{"formula": "ordered AlAs0.5Sb0.5", "sg": "Cm", "case": "point defect v_Al× (next to 1 Al, 2 As and 4 Sb), cell size N_atoms = 32", "xc": "HSE12s", "mean density of states in a window of roughly ±0.4 eV centred on E_F [states/eV per atom]": 0.274}
{"formula": "Sc4CuC2Sb", "sg": "P-6m2", "case": "neutral Sc vacancy (site 2 of 2), 32-atom cell, from the pure elements", "xc": "LDA", "remark": "doubtful: it includes the strain energy of another functional's geometry", "formation energy [eV]": 3.99}
{"formula": "ordered Cd0.5Mg0.125Zn0.375S0.25Te0.75", "sg": "Cm", "xc": "r2SCAN", "hole effective mass (harmonic mean over directions) [m₀]": 0.307, "formation energy referenced to the P3m1 phases of Cd2Zn2STe3 and Cd2Mg2STe3 [meV/atom]": -21.44}
{"formula": "V3Al2C", "sg": "P4_132", "case": "point defect N_C, 1 out of 4", "xc": "PBEsol", "substitutional energy [eV]": -1.61}
{"formula": "ordered Ga0.625Al0.375P0.375As0.625", "sg": "P3m1", "case": "point defect In_Ga (site 1 of 5), 1 out of 15", "xc": "r2SCAN+D3(BJ)", "substitutional energy [eV]": 0.19}
{"formula": "Y2ZrAs3(1 0 0) surface", "sg": "I4/mmm", "case": "thickness t = 8.0 Å", "xc": "PET-OMAD-S (machine-learned potential)", "surface formation energy [J/m2]": 1.36}
{"formula": "Cd2OSe", "sg": "Pnma", "case": "(100) surface, 6.0 Å film", "xc": "PBEsol", "surface formation energy [J/m2]": 0.31}
{"formula": "MnNi3TeSe3", "sg": "R3m", "xc": "LDA", "computed bandgap energy [eV]": 0.00}
{"formula": "ordered W0.5Mo0.5S2", "sg": "Pc", "xc": "GLLB-SC", "hole effective mass (harmonic mean over directions) [m₀]": 0.811}
{"formula": "Ni6Au2SnPb11", "sg": "Pm", "xc": "PET-OMat-S (machine-learned potential)", "atomic volume [Å³ per atom]": 23.1}
{"formula": "NaSbSeS", "sg": "P2/m", "xc": "PBEsol", "optical transition energy (median) [eV]": 3.291}
{"formula": "Cs2NiCl5(1 0 0) surface", "sg": "I4mm", "case": "thickness t = 10.8 Å", "xc": "r2SCAN", "surface formation energy [J/m2]": 0.14}
{"formula": "LaCu4P3", "sg": "P4/mmm", "case": "As substituting for P (4-fold site), 1 in 12", "xc": "HSE06", "remark": "doubtful: it includes the strain energy of another functional's geometry", "substitutional energy [eV]": 0.06}
{"formula": "BaAuSn3", "sg": "I4mm", "xc": "optB86b-vdW", "mean density of states in a window of roughly ±0.2 eV centred on E_F [states/eV per atom]": 0.290}
{"formula": "IrPd3", "sg": "I4/mmm", "xc": "MS-B86bl", "mean density of states in a window of roughly ±0.2 eV centred on E_F [states/eV per atom]": 1.540, "mean Fermi speed [10⁵ m/s]": 2.843}
{"formula": "PaO2", "sg": "Fm-3m", "case": "(110) surface, 3.8 Å film", "xc": "PBEsol", "surface formation energy [J/m2]": 1.25}
{"formula": "Zr3TaC2N2", "sg": "R-3m", "case": "(11-20) surface, 8.0 Å film", "xc": "r2SCAN", "mean density of states in a window of roughly ±0.2 eV centred on E_F [states/eV per atom]": 0.387}
{"formula": "ErCo2Si2(1 0 0) surface", "sg": "I4/mmm", "case": "thickness t = 7.6 Å", "xc": "PBEsol", "surface formation energy [J/m2]": 2.31}
{"formula": "Cs4Au2Cu2TeSe2S", "sg": "P1", "xc": "r2SCAN", "K_0 [GPa]": 15}
{"formula": "Ba2AgAuSb2", "sg": "P-6m2", "case": "point defect Ag_Ba×, cell size N_atoms = 24", "xc": "HSE06", "mean density of states in a window of roughly ±0.4 eV centred on E_F [states/eV per atom]": 0.134}
{"formula": "NiCdF6", "sg": "R-3", "case": "point defect Ni_i×, 32-atom supercell, referenced to the pure elements", "xc": "r2SCAN", "remark": "doubtful", "formation energy [eV]": -3.55}
{"formula": "Fe4Pd4Ni5", "sg": "I4/m", "xc": "PBEsol", "cell parameter a [Å]": 9.350, "unit-cell parameter c [Å]": 3.612, "ρ [g/cc]": 9.912, "average distance from each atom to its closest neighbor [Å]": 2.478, "minimum atomic pair distance r_min [Å]": 2.455}
{"formula": "V3Al", "sg": "Pm-3n", "case": "Pd substituting for Al, 1 in 8", "xc": "PBEsol", "substitutional energy [eV]": -0.55}
{"formula": "SrPbSe2", "sg": "P4/mmm", "xc": "r2SCAN", "atomic volume [Å³ per atom]": 30.1}